First-principles data

the reaction NH2NH* → NHNH* + H* on Cu(111); harmonic transition-state theory on RPBE//rev-vdW-DF2; lg(k_fwd/s⁻¹) at 200 °C: 0.4; lg(k_fwd/s⁻¹) at 300 °C: 2.8; lg(k_fwd/s⁻¹) at 400 °C: 4.5; log10 of the reverse rate coefficient in s⁻¹ per surface site at 300 °C, for unit coverages of the reacting species: 7.3
N2H4* + I* → NH2NH* + HI* step on the (111) surface of Mo; harmonic transition-state theory on optB88-vdW//rev-vdW-DF2 (remark: the same calculation in rev-vdW-DF2 missed its lab check on barriers); log10 of the forward rate constant in s⁻¹ at 200 °C, per site at unit coverages: -9.0; log10 of the forward rate constant in s⁻¹ at 300 °C, per site at unit coverages: -4.9; log10 of the forward rate constant in s⁻¹ at 400 °C, per site at unit coverages: -2.0; log10 of the reverse rate coefficient in s⁻¹ per surface site at 300 °C, for unit coverages of the reacting species: 5.1
scission of surface-bound CCHCHC(CC)CC into surface-bound CCHCHCCC and C2 on Ru(10-11); harmonic transition-state theory on optB88-vdW//rev-vdW-DF2 (remark: the same calculation in rev-vdW-DF2 missed its lab check on barriers; the barrier may be far too high, as the path may not begin at the reactant's lowest pose); lg(k_fwd/s⁻¹) at 200 °C: 2.9; lg(k_fwd/s⁻¹) at 300 °C: 4.9; lg(k_fwd/s⁻¹) at 400 °C: 6.2; log10 of the reverse rate coefficient in s⁻¹ per surface site at 300 °C, for unit coverages of the reacting species: 1.1
bimolecular surface reaction of WO2Cl2 and SiH3 adsorbates to WO2Cl and SiH3Cl adsorbates on the (110) face of tungsten; harmonic transition-state theory on r²SCAN+rVV10//rev-vdW-DF2 (remark: the same calculation in rev-vdW-DF2 missed its lab check on barriers; a pose with a barely broken bond is lower); log10 of the forward rate constant in s⁻¹ at 200 °C, per site at unit coverages: 0.1; log10 of the forward rate constant in s⁻¹ at 300 °C, per site at unit coverages: 2.4; log10 of the forward rate constant in s⁻¹ at 400 °C, per site at unit coverages: 4.0
reaction star-C4* → CCC* + C* on Al/Ir-terminated IrAl(110), star-C4: three bare carbon atoms around a fourth; harmonic transition-state theory on rev-vdW-DF2 (remark: this method missed its lab check on barriers); lg(k_fwd/s⁻¹) at 200 °C: 5.6; lg(k_fwd/s⁻¹) at 300 °C: 7.0; lg(k_fwd/s⁻¹) at 400 °C: 7.9; log10 of the reverse rate coefficient in s⁻¹ per surface site at 300 °C, for unit coverages of the reacting species: 0.4
CH4* → CH3* + H* on the Si-terminated (10-11) surface of hexagonal MoSi2; harmonic transition-state theory on rev-vdW-DF2 (remark: this method missed its lab check on barriers); lg(k_fwd/s⁻¹) at 200 °C: -4.1; lg(k_fwd/s⁻¹) at 300 °C: -1.7; lg(k_fwd/s⁻¹) at 400 °C: 0.0; log10 of the reverse rate coefficient in s⁻¹ per surface site at 300 °C, for unit coverages of the reacting species: -2.3; log10 of the reactive sticking probability at 300 °C: -13.0
the reaction CH3CC* → CH2CC* + H* on Al-terminated θ-CuAl2(001); harmonic transition-state theory on rev-vdW-DF2 (remark: this method missed its lab check on barriers; the surface itself rearranges); lg(k_fwd/s⁻¹) at 200 °C: 2.7; lg(k_fwd/s⁻¹) at 300 °C: 4.6; lg(k_fwd/s⁻¹) at 400 °C: 5.9; log10 of the reverse rate coefficient in s⁻¹ per surface site at 300 °C, for unit coverages of the reacting species: 4.4
dissociation of adsorbed Mo(NH)(CO) into adsorbed MoN(CO) and H on Mo/N-terminated β-Mo2N(001); harmonic transition-state theory on rev-vdW-DF2 (remark: this method missed its lab check on barriers); lg(k_fwd/s⁻¹) at 200 °C: 1.8; lg(k_fwd/s⁻¹) at 300 °C: 3.8; lg(k_fwd/s⁻¹) at 400 °C: 5.2; log10 of the reverse rate coefficient in s⁻¹ per surface site at 300 °C, for unit coverages of the reacting species: 3.8
the reaction CCHO* → HCO* + C* on Ir(111); harmonic transition-state theory on r²SCAN+rVV10//rev-vdW-DF2 (remark: the same calculation in rev-vdW-DF2 missed its lab check on barriers); lg(k_fwd/s⁻¹) at 200 °C: 6.3; lg(k_fwd/s⁻¹) at 300 °C: 7.2; lg(k_fwd/s⁻¹) at 400 °C: 7.9; log10 of the reverse rate coefficient in s⁻¹ per surface site at 300 °C, for unit coverages of the reacting species: 5.3
the reaction CHCHCHCO* → CHCHCH* + CO* on Rh(211); harmonic transition-state theory on r²SCAN+rVV10//rev-vdW-DF2 (remark: the same calculation in rev-vdW-DF2 missed its lab check on barriers; the slab's lower magnetic state isn't used); lg(k_fwd/s⁻¹) at 200 °C: 7.1; lg(k_fwd/s⁻¹) at 300 °C: 8.4; lg(k_fwd/s⁻¹) at 400 °C: 9.2; log10 of the reverse rate coefficient in s⁻¹ per surface site at 300 °C, for unit coverages of the reacting species: -0.3
the reaction HI* → H* + I* on Al-terminated γ-TiAl(110); harmonic transition-state theory on rev-vdW-DF2 (remark: this method missed its lab check on barriers; the path may rise further; only an estimate, as no saddle converged); lg(k_fwd/s⁻¹) at 200 °C: 12.5; lg(k_fwd/s⁻¹) at 300 °C: 12.7; lg(k_fwd/s⁻¹) at 400 °C: 12.8; log10 of the reverse rate coefficient in s⁻¹ per surface site at 300 °C, for unit coverages of the reacting species: -1.5; log10 of the reactive sticking probability at 300 °C: -0.1
reaction CH* → C* + H* on Si-terminated C49-TiSi2(021) (axes a < c < b); harmonic transition-state theory on optB88-vdW//rev-vdW-DF2 (remark: the same calculation in rev-vdW-DF2 missed its lab check on barriers); lg(k_fwd/s⁻¹) at 200 °C: -1.6; lg(k_fwd/s⁻¹) at 300 °C: 1.0; lg(k_fwd/s⁻¹) at 400 °C: 2.8; log10 of the reverse rate coefficient in s⁻¹ per surface site at 300 °C, for unit coverages of the reacting species: 1.6